Ta4MoS3Se7 in Cm, #8, P replacing S (P_S) (site 3 of 3), 1 in 9 by rev-vdW-DF2 -> density of states within about 0.4 eV of the Fermi level 0.543 states/eV per atom
TaRuB in Pmma, #51 by DFT-HSE06 (remark: doubtful: the cell's symmetry or starting geometry may have kept it from a lower structure) -> density of states within about 0.4 eV of the Fermi level 0.384 states/eV per atom
Pd2InSb in P-6m2, #187, Si replacing Sb (Si_Sb), 1 in 8 by DFT-r2SCAN -> density of states within about 0.4 eV of the Fermi level 0.458 states/eV per atom
ScZr4Ni5Sn5 in R3m, #160, neutral Zr-on-Sn antisite (Zr_Sn) (site 3 of 5), 45-atom cell by DFT-PBEsol (remark: doubtful: the average over energy may be far from the value at the Fermi level itself, and can even change the other way) -> density of states within about 0.4 eV of the Fermi level 0.448 states/eV per atom
Sr8BiSb5 in I-4, #82, neutral missing Sb atom (v_Sb) (site 2 of 2), 28-atom cell by DFT-PBEsol -> density of states within about 0.4 eV of the Fermi level 0.436 states/eV per atom
Pd6Ge2Sb in P31m, #157, Pb replacing Sb (Pb_Sb), 1 in 6 by DFT-PBEsol -> density of states within about 0.4 eV of the Fermi level 0.225 states/eV per atom
LaAu2Ge2 in I4/mmm, neutral La vacancy, 25-atom cell by r2SCAN+SOC -> density of states within about 0.4 eV of the Fermi level 0.327 states/eV per atom
Mg4CuGa in I422, #97, Ag replacing Mg (Ag_Mg), 1 in 16 by r2SCAN+SOC -> density of states within about 0.4 eV of the Fermi level 0.339 states/eV per atom
ordered Mg1.5Zn0.5Au in P4/mmm, #123 by DFT-r2SCAN -> density of states within about 0.4 eV of the Fermi level 0.271 states/eV per atom
LaRh2Cu4 in I4/mmm, #139, neutral Rh-on-Cu antisite (Rh_Cu), 28-atom cell by DFT-HSE06 (remark: doubtful: the cells may be in different spin or electronic states, so their differences needn't come from the stated change) -> density of states within about 0.4 eV of the Fermi level 0.536 states/eV per atom
Zr6SiSb2 in P31m, #157 by DFT-r2SCAN (remark: doubtful: the average over energy may be far from the value at the Fermi level itself, and can even change the other way) -> density of states within about 0.4 eV of the Fermi level 0.550 states/eV per atom
Ba2InTe4 in P21/m, #11, neutral missing In atom (v_In), 28-atom cell by r2SCAN+D4 (remark: doubtful: the cells may differ in a second way, such as a distortion that only some of them made, so their differences needn't come from the stated change) -> density of states within about 0.4 eV of the Fermi level 0.535 states/eV per atom
MnAu4Ag in P4/mmm, #123, Mo replacing Mn (Mo_Mn), 1 in 4 by DFT-PBEsol (remark: not the ground state; doubtful) -> density of states within about 0.4 eV of the Fermi level 0.408 states/eV per atom, spin polarisation near the Fermi level -7.55 %, net spin moment of the cell 10.12 μB, largest spin moment on one atom 3.961 μB
NbSn4S8Se2 in P-3m1, Bi substituting for Se, 1 in 6 by r2SCAN+rVV10 (remark: doubtful: the cells may differ in a second way, such as a distortion that only some of them made, so their differences needn't come from the stated change) -> density of states within about 0.4 eV of the Fermi level 0.168 states/eV per atom
VNb2TaC4 in P4/mmm, #123, Hf replacing Nb (Hf_Nb), 1 in 8 by vdW-DF-cx (remark: doubtful: the cells may differ in a second way, such as a distortion that only some of them made, so their differences needn't come from the stated change) -> density of states within about 0.4 eV of the Fermi level 0.437 states/eV per atom
Sc3Co2Pd in P4/mmm, #123 by DFT-r2SCAN -> density of states within about 0.4 eV of the Fermi level 0.383 states/eV per atom, spin polarisation near the Fermi level 40.23 %, largest spin moment on one atom 1.251 μB
PdNiIn4 in Fmmm, #69, neutral missing Pd atom (v_Pd), 24-atom cell by DFT-HSE06 -> density of states within about 0.4 eV of the Fermi level 0.348 states/eV per atom
La4NP2Bi in Cmcm, neutral P vacancy, 32-atom cell by DFT-r2SCAN -> density of states within about 0.4 eV of the Fermi level 0.345 states/eV per atom
Rh3PtTe8 in C2/m, #12 by DFT-PBEsol -> density of states within about 0.4 eV of the Fermi level 0.438 states/eV per atom
Hf4NbN4 in I4/m, #87 by r2SCAN-L -> density of states within about 0.4 eV of the Fermi level 0.328 states/eV per atom
D022 NbAl3, Be replacing Al (Be_Al) (site 1 of 2), 16.7% Be by DFT-HSE06 -> density of states within about 0.4 eV of the Fermi level 0.251 states/eV per atom
Y5InSe4 in I4/m, #87, neutral missing Y atom (v_Y) (next to 1 In and 5 Se), 30-atom cell by DFT-PBEsol -> density of states within about 0.4 eV of the Fermi level 0.340 states/eV per atom
TaW3S4Se4 in Pm, #6, Nb replacing W (Nb_W) (site 3 of 3), 1 in 6 by rVV10 -> density of states within about 0.4 eV of the Fermi level 0.457 states/eV per atom
MgZr3Sc3Sn in Pm, #6 by DFT (LDA) -> density of states within about 0.4 eV of the Fermi level 1.290 states/eV per atom
Al4Nb3C6 in R-3m, #166, neutral missing C atom (v_C) (next to 3 Al and 3 Nb), 52-atom cell by EV93 -> density of states within about 0.4 eV of the Fermi level 0.266 states/eV per atom
A15 V3Ge in Pm-3n, #223, Nb replacing Ge (Nb_Ge), 1 in 8 by DFT-r2SCAN -> density of states within about 0.4 eV of the Fermi level 1.061 states/eV per atom
CsCl-type USb, Bi replacing Sb (Bi_Sb), 1 in 16 by DFT-PBEsol -> density of states within about 0.4 eV of the Fermi level 2.489 states/eV per atom, spin polarisation near the Fermi level 77.38 %, net spin moment of the cell 44.92 μB, largest spin moment on one atom 2.360 μB
Sc3Hf2ZrN6 in C2/m, #12 by r2SCAN+SOC -> density of states within about 0.4 eV of the Fermi level 0.239 states/eV per atom
monoclinic Nb6C5 in C2/m, Ag substituting for Nb (site 2 of 2), 1 in 18 by DFT-r2SCAN -> density of states within about 0.4 eV of the Fermi level 0.304 states/eV per atom
BaMnFeAs2 in I-4m2, #119, Cd replacing Mn (Cd_Mn), 1 in 5 by DFT-r2SCAN (remark: doubtful) -> density of states within about 0.4 eV of the Fermi level 0.543 states/eV per atom, spin polarisation near the Fermi level -11.69 %, net spin moment of the cell 32.26 μB
ordered PtSe0.75S0.25 in Pm-3m, #221 by DFT-r2SCAN -> density of states within about 0.4 eV of the Fermi level 0.474 states/eV per atom, shear modulus (Hill average) 39.08 GPa, Young's modulus (Hill average) 107.8 GPa, Poisson's ratio (Hill average) 0.380, longitudinal speed of sound in a polycrystal 4.032 km/s, transverse speed of sound in a polycrystal 1.775 km/s
IrO3 in R-3c, neutral Ir vacancy, 32-atom cell by DFT-r2SCAN -> density of states within about 0.4 eV of the Fermi level 0.452 states/eV per atom